Calculated properties

Task: estimate the HSE06 result for a (001)-oriented surface of K2Y4Cu4Se9 (space group C2/m) (Se termination above Y, from the bulk band edges).
Answer: E_vac − E_CBM 3.95 eV

Task: estimate the r2SCAN result for a (001)-oriented surface of LaY15O24 (space group C2) (YO2 termination above O, from the bulk band edges).
Answer: E_vac − E_CBM 0.59 eV

Q: What does r2SCAN+U+rVV10 give for a (100)-oriented surface of NH4CoPO4·H2O (space group Pmn2_1) (O termination above 2 H, from the bulk band edges)?
A: The E_vac − E_CBM is 2.69 eV.

Q: What does r2SCAN+U give for a (101)-oriented surface of MnNbF6 (space group P-1) (F termination above 2 F, from the bulk band edges)?
A: The E_vac − E_CBM is 4.37 eV.

Q: What does HSE06 give for a (101)-oriented surface of chalcopyrite AISe (Ag termination above Se and Ag, from the bulk band edges)?
A: The E_vac − E_CBM is 4.92 eV.

Task: estimate the r2SCAN result for a (110)-oriented surface of NiSi3P4 (space group I-42m) (Si2P2 termination above NiSiP2, from the bulk band edges).
Answer: E_vac − E_CBM 4.42 eV

Task: estimate the r2SCAN+U result for the (10-11) surface of Cu2GaCrO4 (space group P-3m1) (ending in half a plane of O over half a plane of CuO, half a plane of Cr, half a plane of CuO, half a plane of O and Ga, from the bulk band edges).
Answer: E_vac − E_CBM 3.98 eV

Q: What does HSE06 give for a (110)-oriented surface of rhodium orthovanadate (RhVO4) (space group Cmcm) (V termination above O, from the bulk band edges)?
A: The E_vac − E_CBM is 7.03 eV.

Q: What does r2SCAN+U give for a (001)-oriented surface of CaLa2MoO6 (space group P2_1/c) (2 O termination above CaMo, from the bulk band edges)?
A: The E_vac − E_CBM is 2.14 eV.

Task: estimate the r2SCAN+U result for the (010) surface of Ca3Cr3(PO4)4 (space group P-1) (ending in O over O and Ca, from the bulk band edges).
Answer: E_vac − E_CBM 1.74 eV

Task: estimate the HSE06 result for a (021)-oriented surface of CdC10N2H8I2 (space group Cmmm) (4 H termination above C4I, from the bulk band edges).
Answer: E_vac − E_CBM 3.74 eV

Q: What does HSE06 give for the (100) surface of Sr3InP3 (space group Pnma) (ending in P over Sr, from the bulk band edges)?
A: The E_vac − E_CBM is 1.97 eV.

Q: What does r2SCAN give for a (102)-oriented surface of EuBi2O4I (space group P4/mmm) (O termination above O and EuBi2I, from the bulk band edges)?
A: The E_vac − E_CBM is 5.27 eV.

Task: estimate the HSE06 result for a (110)-oriented surface of scheelite-type potassium tetraoxorhenate(VII) (O termination above O, from the bulk band edges).
Answer: E_vac − E_CBM 3.17 eV

Q: What does HSE06 give for a (001)-oriented surface of CaNb(PO4)2 (space group C2/m) (half a plane of Ca termination above O, from the bulk band edges)?
A: The E_vac − E_CBM is 1.43 eV.

Task: estimate the r2SCAN+U+rVV10 result for a (021)-oriented surface of Rb3Ti2Cl9 (space group Cmc2_1) (Rb termination above Cl, from the bulk band edges).
Answer: E_vac − E_CBM 3.63 eV

Task: estimate the HSE06 result for a (011)-oriented surface of orthorhombic perovskite lead(II) zirconate (space group Pbam) (O termination above O and O, from the bulk band edges).
Answer: E_vac − E_CBM 2.73 eV

Q: What does HSE06 give for a (110)-oriented surface of NaCaIrH6 (space group F-43m) (2 H termination above NaCaIrH2, from the bulk band edges)?
A: The E_vac − E_CBM is 2.23 eV.

Task: estimate the HSE06 result for a (110)-oriented surface of CdSnSbP (space group Cc) (half a plane of Sb termination above Cd, from the bulk band edges).
Answer: E_vac − E_CBM 4.17 eV

Task: estimate the HSE06 result for a (11-1)-oriented surface of Ba2SrMoO6 (space group C2/m) (O termination above 2 Ba, from the bulk band edges).
Answer: E_vac − E_CBM 1.42 eV

Task: estimate the HSE06 result for a (101)-oriented surface of BaPt2S3 (space group P4_12_12) (half a plane of Pt termination above Ba, from the bulk band edges).
Answer: E_vac − E_CBM 2.25 eV

Q: What does r2SCAN give for a (110)-oriented surface of Ca2TaN3 (space group Cmc2_1) (N termination above CaTaN, from the bulk band edges)?
A: The E_vac − E_CBM is 0.69 eV.

Q: What does HSE06 give for a (10-11)-oriented surface of w-boron monoarsenide (B termination above As, from the bulk band edges)?
A: The E_vac − E_CBM is 3.17 eV.

In the lab, MoO3 (Pnma) shows an electron affinity of 6.4 eV.
Task: estimate the HSE06 result for a (010)-oriented surface of molybdic anhydride (MoO3) (space group Cmcm) (2 O termination above Mo, from the bulk band edges).
Answer: E_vac − E_CBM 6.28 eV